Calculated properties

Ag2PbInF8 [#2] was studied in r²SCAN, where its In 5s orbital occupancy per atom equals 0.5, its In 5s-band center vs. VBM (occupied states) equals -6.03 eV, its In 5p orbital occupancy per atom equals 0.5, its In 5p-band center vs. VBM (occupied states) equals -4.58 eV, its F 2p orbital occupancy per atom equals 5.6 and its F 2p-band center vs. VBM (occupied states) equals -3.60 eV.
Within r²SCAN, La2PdAu3Sn4 [#115] is found to have an ε2^inter(3 eV) of 12 and an ε2^inter(5 eV) of 7.2.
Within r²SCAN+rVV10, Cs2Rb2HgSb2 [R-3m] is found to have a nearest-neighbour Hg–Sb distance of 2.65 angstrom, a nearest-neighbour Cs–Sb distance of 3.82 angstrom and a nearest-neighbour Rb–Sb distance of 3.82 angstrom.
Within r²SCAN+rVV10, K3USn2Se6 [#12] is found to have an energy above the convex hull of 0.0 meV per atom, a cohesive energy per atom of 3.85 eV per atom, a theoretical density of 4.97 g/cm^3 and a ΔHf (incl. SOC) of -1.190 eV per atom.
Zr3CrCo8 [#160] was studied in r²SCAN, where its resistivity × MFP, worst axis equals 21.9 ×10⁻¹⁶ Ω m² and its degree of transport spin polarisation equals 15 %.
ZrTi2Pd9 [#123] was studied in r²SCAN, where its CIELAB lightness L* equals 85, its redness (a*) equals -2, its CIELAB b* equals 5 and its C* (CIELAB color) equals 6.
LaFe2C3 [#63] was studied in r²SCAN, where its electric field gradient Vzz at La equals 6.87 ×10²¹ V/m², its EFG asymmetry parameter η at the La site equals 0.87, its magnitude of the La quadrupole coupling constant equals 34.2 MHz, its highest La NQR frequency equals 6.73 MHz, its electric field gradient Vzz at Fe equals 6.09 ×10²¹ V/m² and its EFG asymmetry parameter η at the Fe site equals 0.13.
Zr5Ru6Ga [#71] was studied in r²SCAN, where its Zr 4d orbital occupancy per atom equals 2.9, its centroid of the occupied Zr 4d PDOS (EF = 0) equals -2.79 eV, its Ru 4d orbital occupancy per atom equals 7.4, its centroid of the occupied Ru 4d PDOS (EF = 0) equals -2.46 eV, its Ga 4s orbital occupancy per atom equals 1.1 and its centroid of the occupied Ga 4s PDOS (EF = 0) equals -7.13 eV.
C11H14N2O4 [#4] was studied in r²SCAN+rVV10, where its volume per atom equals 8.5 Å³/atom.
SrLa3Fe [#221] was studied in r²SCAN + spin-orbit coupling, where its orbital magnetic moment of iron with spins along the a axis equals 0.035 μB.
Within r²SCAN, VFeCo [I4mm] is found to have an ε2^inter(0.5 eV) of 40, an ε2^inter(0.75 eV) of 36, an ε2^inter(1 eV) of 25, an ε2^inter(1.25 eV) of 23, an ε2^inter(1.5 eV) of 23 and an ε2^inter(2 eV) of 26.
ZrNb3Co8 [#156] was studied in r²SCAN, where its G equals 58.1 GPa, its Young modulus equals 158 GPa, its Poisson's ratio equals 0.36, its theoretical density equals 8.79 g/cm^3, its inverse volume compressibility equals 192 GPa and its universal anisotropy factor AU equals 0.19.
Zr6BSb2 [P-62m] was studied in r²SCAN (remark: metallic, and in good metals electrons carry most of the heat), where its B/G ratio equals 1.67, its longitudinal sound velocity equals 5.63 km s⁻¹, its vt equals 3.25 km s⁻¹, its Debye velocity equals 3.61 km s⁻¹, its θ_Debye equals 392 K and its theoretical minimum κL equals 0.90 W/(m·K).
Within r²SCAN+rVV10, CsCaTmCl6 [#149] is found to have an average net Bader charge per Cs atom of 0.90 e, an average net Bader charge per Ca atom of 1.60 e, an average net Bader charge per Tm atom of 2.14 e and an average net Bader charge per Cl atom of -0.77 e.
MgHgS2 [#122] was studied in r²SCAN, where its ΔHf equals -0.92 eV per atom.
Ac2MgIrO6 [#14] was studied in r²SCAN, where its site-resolved magnetic moment (Ir) equals 0.46 μB.
Nd2Ir7 [#166] was studied in r²SCAN, where its optical absorption per unit volume of a small spherical particle in water between 400 and 700 nm equals 11 μm²/μm³ and its optical absorption per unit volume of a small spherical particle in water between 700 and 1350 nm equals 3.4 μm²/μm³.
Ca2AuSn [#123] was studied in r²SCAN, where its Au 5d orbital occupancy per atom equals 9.9, its centroid of the occupied Au 5d PDOS (EF = 0) equals -4.22 eV, its Sn 5s orbital occupancy per atom equals 1.7, its centroid of the occupied Sn 5s PDOS (EF = 0) equals -7.13 eV, its Sn 5p orbital occupancy per atom equals 3.9 and its centroid of the occupied Sn 5p PDOS (EF = 0) equals -1.72 eV.
YbZr2F11 [#72] was studied in r²SCAN, where its ΔHf equals -4.06 eV per atom.
Within r²SCAN+rVV10, thallium gallium selenide (TlGaSe2) [#140] is found to have a compression modulus of 35 GPa.
Within r²SCAN, V6ZnAl5 [#71] is found to have a d(log moment)/d(log volume) of 1.99 and an inverse volume compressibility of 114 GPa.
CsYMnI6 [#149] was studied in r²SCAN+U+rVV10 shifted to the HSE06 gap, where its RI at 589 nm (polarization ⊥ c) equals 1.97 and its refractive index nc at 589 nm equals 1.94.
Within r²SCAN, K3Be2F8 [#166] is found to have a calculated band gap of 0.00 eV.
Within r²SCAN+rVV10 shifted to the HSE06 gap, Zn2RuCl8 [#2] is found to have a calculated onset–gap separation (E_onset − E_gap) of 0.01 eV, a threshold energy for direct absorption of 10 per micrometer of 1.86 eV and an ideal PCE at 0.5 μm absorber thickness (direct transitions only) of 21.5 %.